At the transition-state theory on r²SCAN+rVV10 (no better than guessing on published processes) level, the initial uptake of bis(ethylbenzene)molybdenum after the inhibitor ethanol (100 Pa; a full layer wherever it stays) on pair of bare Mo(110) and, as its reference, amorphous SiO2 with 4.1 OH/nm² (p_precursor = 10 Pa) (remark: this method missed its lab check on sticking probabilities; first steps on ideal surfaces, not a film's selectivity; one patch of a glass that a learned potential made; the limits are for a further step that takes 1 s or no time; the slab has a lower form; this approach missed its lab check on selectivity; uptake on Mo(110) is rough; uptake on SiO2 is rough) shows a lower limit of log10 of the uptake rate on Mo(110) over that on SiO2 (150 °C) of -4.7, a lower limit of log10 of the uptake rate on Mo(110) over that on SiO2 (250 °C) of -3.9, a lower limit of log10 of the uptake rate on Mo(110) over that on SiO2 (350 °C) of -3.3, a upper limit of log10 of the uptake rate on Mo(110) over that on SiO2 (150 °C) of -3.2, a upper limit of log10 of the uptake rate on Mo(110) over that on SiO2 (250 °C) of 0.0 and a upper limit of log10 of the uptake rate on Mo(110) over that on SiO2 (350 °C) of 2.2.